In2Mg4SrZn (R-3m) by r2SCAN meta-GGA => distance between the nearest magnesium and zinc atoms 2.65 Å, distance between the nearest magnesium and indium atoms 2.87 Å, distance between the nearest strontium and magnesium atoms 3.47 Å
Cs2F2HgI2 (I4/mmm) by r²SCAN+rVV10 => I NQCC (absolute value) 930 MHz, highest nuclear quadrupole resonance frequency of iodine 279 MHz, electric field gradient (EFG) V_zz at fluorine nuclei 6.71 ×10²¹ V/m², η_Q(F) 0.23
Au3In6Sr2 (P-62m) by r2SCAN meta-GGA => interband imaginary permittivity ε″ at 3 eV 13, interband imaginary permittivity ε″ at 5 eV 3.7
AgBiCs2I6 double perovskite by r²SCAN+rVV10 => E(VB) − E(VB−1) 0.38 eV
Ga7Ni2Y3 (Cmmm) by r2SCAN meta-GGA => C_abs/V of a small sphere in water (400–700 nm) 19 μm²/μm³, C_abs/V of a small sphere in water (700–1350 nm) 4.4 μm²/μm³
CuIrNi2O6 (P1) by r²SCAN+U => distance between the nearest iridium and oxygen atoms 1.89 Å, distance between the nearest copper and oxygen atoms 1.93 Å, distance between the nearest nickel and oxygen atoms 1.96 Å
LaPt4Sn2 (I4/mcm) by r2SCAN meta-GGA => V/N 20.3 Å³ per atom
LaO6Y3 (Ia-3) by r²SCAN shifted to the HSE06 gap => refractive index n (λ → ∞) 1.91, high-frequency dielectric constant 3.65, n(589 nm) 1.94, Abbe value 41, E_onset (direct absorption, α = 1/μm) 5.59 eV, computed absorption threshold measured from the band-gap energy 0.11 eV
GeSe4Y5 (I4/m) by r2SCAN meta-GGA => interband imaginary permittivity ε″ at 3 eV 5.8, interband imaginary permittivity ε″ at 5 eV 6.7
BiHg2Rb2 (Immm) by r²SCAN+rVV10 => ⟨V_Bader⟩(Rb) 29.4 Å³, ⟨V_Bader⟩(Hg) 36.5 Å³, ⟨V_Bader⟩(Bi) 49.8 Å³
C15H12AgF3N4O3S (P-1) by r²SCAN+rVV10 shifted to the HSE06 gap => refractive index n at 44° from [100] (λ = 589 nm) 1.64, refractive index at 589 nm for light polarized at 40° to b 1.67, refractive index at 589 nm at 42° to the c axis 2.17
Mg2Pt3Sn2 (R3m) by r2SCAN meta-GGA => width of the photon-energy range with hyperbolic dispersion 0.00 eV, average interband ε₂ between 800 and 2500 nm 35